Calculated properties

PbSbO2F in P21/m
functional: HSE06
wavenumber of the lowest-lying optical phonon at the Brillouin zone centre (negative if imaginary): 37.09 cm^-1

VCrC in P3m1, on the lattice of HfCrC
functional: r2SCAN
remark: doubtful: the cells may be in different spin or electronic states, so their differences needn't come from the stated change
wavenumber of the lowest-lying optical phonon at the Brillouin zone centre (negative if imaginary): 210.3 cm^-1